Task: estimate the r2SCAN result for a neutral In-on-Ag antisite in SrAgIn2 [Cmcm] (32-atom cell).
Answer: density of states N(E) averaged over approximately E_F ± 0.4 eV 0.344 states/eV per atom

Q: What does HSE06 give for the (11-20) surface plane of RbSmSe2 [R-3m, no. 166] (4.3 Å film)?
A: The largest on-site spin moment is 4.991 μB.

Task: estimate the r2SCAN+SOC result for the (001) surface plane of TaIr [Pmma, no. 51] (14.4 Å film).
Answer: electron work function 4.54 eV

Q: What does r2SCAN+D3(BJ) give for In substituting for Sn (next to 6 S) in Sn5S6Se4 [Cm] (1 in 10)?
A: The a-axis length is 13.43 Å, the unit-cell edge length b is 3.735 Å, the doped-site bond distance d_avg, averaged over the 6 nearest neighbours is 2.630 Å and the ΔV/V (per-atom volumes) is -2.090 %.

Task: estimate the PBEsol+SOC result for MoRuIr6Co4 [P-1, no. 2].
Answer: net magnetic moment μ 0.26 Bohr magnetons per atom

Task: estimate the r2SCAN result for the (001) surface of Ba2TaS2Se2 [I4/mmm] (16.1 Å film).
Answer: mean distance to the closest neighbouring atom 2.731 Å, film thickness t from the outermost nuclear positions 13.62 Å and smallest interatomic separation 2.409 Å

Q: What does r2SCAN give for a substitutional Te impurity at the Hg site in tiemannite (HgSe) (1 in 27)?
A: The a-axis length is 6.201 Å, the doped-site bond distance d_avg, averaged over the 4 nearest neighbours is 2.921 Å and the ΔV/V (per-atom volumes) is 0.772 %.

Q: What does r2SCAN give for Zr3Ir2NiZnAl2 [Amm2, no. 38]?
A: The a-axis length is 3.367 Å, the unit-cell edge length b is 12.36 Å, the lattice constant c is 7.211 Å, the crystallographic density D_x is 9.251 g/cm3, the mean distance to the closest neighbouring atom is 2.615 Å and the smallest interatomic separation is 2.438 Å.

Q: What does rev-vdW-DF2 give for SnSSe [Pmc21, no. 26]?
A: The strong-absorption onset (α = 10 μm⁻¹) is 1.652 eV, the R at 589 nm is 37.38 %, the real refractive index (589 nm) is 3.808, the optical extinction coefficient at a wavelength of 589 nm is 1.100, the real refractive index (193 nm) is 1.443 and the optical extinction coefficient at a wavelength of 193 nm is 2.474.

Task: estimate the PET-OMat-S (machine-learned potential) result for La4Zn3Ga [R-3m, no. 166].
Answer: polycrystalline shear modulus in the Voigt-Reuss-Hill approximation 20.94 GPa, Hill-averaged Young's modulus 54.42 GPa, C11 81.88 GPa, C12 30.84 GPa, C13 22.90 GPa and C33 89.44 GPa

Q: What does HISS give for Ba3Ga3Si2NbO14 [P321]?
A: The computed widest gap in the density of states around E_F is 6.083 eV and the computed energy gap between occupied and unoccupied states is 6.083 eV.

Task: estimate the CAM-B3LYP result for MgMnVP2O8F2 [P-1] (remark: doubtful).
Answer: computed widest gap in the density of states around E_F 3.949 eV

Q: What does PBEsol+DMFT give for the (10-11) surface plane of NiSnO3 [R-3, no. 148] (8.6 Å film)?
A: The largest long-lived d-shell local moment in the paramagnetic state is 1.887 μB and the highest instantaneous on-site magnetic moment of the d electrons is 1.919 μB.

Q: What does r2SCAN+D3(BJ) give for a free-standing 2D crystal of La2SnI2 [P-3m1, no. 164] (2 layers)?
A: The VBM depth below vacuum is 4.62 eV.

Q: What does MGGAC give for the (100) surface of MgCdSSe [Pmn21] (4.2 Å film)?
A: The CBM depth below vacuum is 3.08 eV.

Q: What does rVV10 give for a neutral Cr vacancy in CrI3 [P-31m] (24-atom cell)?
A: The computed widest gap in the density of states around E_F is 0.558 eV and the computed energy gap between occupied and unoccupied states is 0.000 eV.
In the lab, undoped CrI3 (phase not stated) shows an optical gap of 1.3 eV (single crystal, 1.5 K, absorption edge, in saturating magnetic field, optical absorption).